DFT results

According to r2SCAN+rVV10, Pd2HfIn (Fm-3m) has a V/N of 17.3 Å^3/atom.